Q: What does DFT-LDA give for NbC (F-43m)?
A: The DOS within ~0.4 eV of EF is 0.518 states/eV per atom.

Q: What does PW91 give for VTaGeSi3 (P4mm)?
A: The DOS within ~0.4 eV of EF is 0.360 states/eV per atom.

Task: estimate the GGA-PBEsol result for a neutral Cu vacancy in NbRuCuAl (Pmmm) (32-atom cell).
Answer: DOS within ~0.4 eV of EF 0.569 states/eV per atom

Q: What does GGA-PBEsol give for RbAu4In2 (I4/mcm)?
A: The DOS within ~0.4 eV of EF is 0.325 states/eV per atom.